DFT results

LDA (VWN) run on L12 PdCu3, under biaxial strain of -1% in the (111) plane finished: average DOS within approximately ±0.2 eV of the Fermi level = 0.372 states/eV per atom, mean Fermi velocity ⟨vF⟩ = 6.329 10⁵ m/s
PBE run on ZrHfO4 (zirconium hafnium oxide) in P4/mmm (remark: doubtful: it includes the strain energy of another functional's geometry) finished: ΔEf = -3.43 eV per atom
MACE-MPA-0 (machine-learned potential) run on Ni2GeSi in Pmn21 finished: lowest optical phonon frequency at Γ (imaginary shown as negative) = 119.0 cm⁻¹
PBEsol run on Ti2GaAl in Cmmm finished: lowest optical phonon frequency at Γ (imaginary shown as negative) = 128.2 cm⁻¹